Computed values

| Formula | Symmetry | System | Theory | Remark | Energy of substitution [eV] |
|---|---|---|---|---|---|
| SrGa3Al4 | P4/mmm | Si substituting for Al, 1 in 16 | hybrid DFT (HSE06) | doubtful | 0.69 |
| cubic Ti₃InN | Pm3̄m | Ca on the In site (Ca(In)), 1 in 8 | DFT (PBEsol) | - | 2.77 |
| 2H-niobium diselenide | P6₃/mmc | P on the Se site (P(Se)), 1 in 16 | revTPSS | doubtful: it includes the strain energy of another functional's geometry | 1.17 |
| tetragonal AgAu₂InSb₂ | P4̄m2 | Li on the Ag site (Li(Ag)), 1 in 4 | DFT (PBEsol) | - | -1.46 |
| cubic pyrochlore calcium pyroniobate | - | Ru on the Ca site (Ru(Ca)), 1 in 8 | DFT (LDA) | doubtful: it includes the strain energy of another functional's geometry | 8.73 |
| L12 AuCu3 | Pm-3m | Ag substituting for Au, 1 in 8 | DFT (LDA) | doubtful: it includes the strain energy of another functional's geometry | 0.48 |
| monoclinic Ba₄Se₂IBr | P2/m | Te on the Se site (Te(Se)) (site 2 of 2), 1 in 8 | BEEF-vdW | doubtful: it includes the strain energy of another functional's geometry | 0.72 |
| tetragonal Ca₅Ge₃ | I4/mcm | Al on the Ge site (Al(Ge)) (9-fold site), 1 in 12 | DFT (LDA) | doubtful: it includes the strain energy of another functional's geometry | 1.52 |
| C15 TaCo2 | Fd-3m | Pt substituting for Ta, 1 in 8 | MACE-MPA-0 (machine-learned potential) | - | -0.67 |
| triclinic Cs₂CaCd₂Te₄ | P1̄ | Ba on the Cs site (Ba(Cs)), 1 in 8 | DFT (r2SCAN) | - | 0.14 |
| ScAsS3 | Pnma | Bi substituting for As, 1 in 8 | DFT (LDA) | doubtful: it includes the strain energy of another functional's geometry | -0.52 |
| tetragonal Cu₃SbSe₄ | I4̄2m | Ti on the Sb site (Ti(Sb)), 1 in 4 | DFT (PBEsol) | - | -2.14 |
| triclinic Hf₃ZrO | P1 | N on the O site (N(O)) (next to 5 Hf and 1 Zr), 1 in 6 | DFT (PBEsol) | - | 1.51 |
| monoclinic BaGaP₂O₈ | C2/m | C on the P site (C(P)), 1 in 8 | r2SCAN+D4 | doubtful: it includes the strain energy of another functional's geometry | 6.88 |
| monoclinic yttrium pentaphosphide | P2₁/m | Hf on the Y site (Hf(Y)), 1 in 6 | hybrid DFT (HSE06) | - | 1.62 |
| rhombohedral Y₄Ir₂Pd | R3̄m | Lu on the Y site (Lu(Y)) (7-fold site), 1 in 16 | DFT (r2SCAN) | - | -0.17 |
| rhombohedral Sc₃MoO₆ | R3̄ | Hf on the Sc site (Hf(Sc)), 1 in 12 | DFT (r2SCAN) | - | 1.51 |
| tetragonal PdNiGe | P4/nmm | Mo on the Ni site (Mo(Ni)), 1 in 8 | PET-OMat-S (machine-learned potential) | - | 2.08 |
| Ca3Al2P4 | C2/c | Zn substituting for Al, 1 in 8 | hybrid DFT (HSE06) | - | 1.79 |
| orthorhombic AgSn₅ | Fmmm | Cu on the Ag site (Cu(Ag)), 1 in 4 | PET-OMAD-S (machine-learned potential) | - | 0.08 |
| orthorhombic ordered GaAs₀.₇₅Sb₀.₂₅ | Pmm2 | Sn on the As site (Sn(As)) (site 1 of 2), 1 in 12 | DFT (PBEsol) | doubtful | 1.07 |
| trigonal Sn₅Ge₇ | P3 | Bi on the Sn site (Bi(Sn)) (next to 1 Ge and 3 Sn), 1 in 15 | DFT (LDA) | doubtful: it includes the strain energy of another functional's geometry | 0.62 |
| tetragonal Mg₂SnSiN₄ | I4̄2m | Al on the Si site (Al(Si)), 1 in 5 | r2SCAN+rVV10 | - | 1.87 |
| rhombohedral In₄Te₂SeS | R3m | Bi on the Te site (Bi(Te)) (site 1 of 2), 1 in 8 | rVV10 | - | 1.27 |